Calculated properties

compound; case; method; remark; stable charge state at the VBM of 4H-SiC [e]; stable charge state for EF at the 4H-SiC conduction band minimum [e]
Si vacancy close to the SiO2/4H-SiC interface, SiO2 covering both polar faces of the 4H-SiC; 3.8 Å into the 4H-SiC from interface 2, the C face, (000-1), of 4H-SiC against SiO2, at a site bonded to 4 C; DFT-HSE06; "one site in one model; shallow levels aren't counted; the defect moves or rebonds away from this site"; 2; -3